Crystal  Space group  Case  Method  Result
cesium rhodium nickel sulfide (Cs₂Rh₂NiS₄)  Cm, no. 8  -  PBEsol+DMFT  calculated band gap Eg 0.00 eV
MgSn2As2  Cmc21  +2% uniaxial strain along [100]  PBEsol  distance from As to its farthest first-shell neighbor 3.100 Å; mean ε_trans -0.885 %